Simulation summary

Within PET-MAD-S 1.6+D3(BJ) (machine-learned potential), a nanosheet of CdTiCl₆ [#5] (1 monolayer) is found to have an enthalpy of formation of -1.64 eV per atom.